DFT results

According to PBEsol, orthorhombic TaTiWMo in Pmmn (-1.5% axial strain in the [100] direction) has a DOS within ~0.2 eV of EF of 0.995 states/eV per atom, an elastic strain energy of 2.818 meV per atom and a σ (uniaxial, tension positive) of -3.626 GPa.
At the vdW-DF2 level, HfTiWC in P-6m2 shows a DOS within ~0.2 eV of EF of 0.957 states/eV per atom.
At the BLYP level, tetragonal Ti2NbRu3 in P4/mmm shows a DOS within ~0.2 eV of EF of 0.593 states/eV per atom.
At the PBE level, hcp Pt in P63/mmc shows a DOS within ~0.2 eV of EF of 1.942 states/eV per atom and a ⟨vF⟩ of 3.635 10⁵ m/s.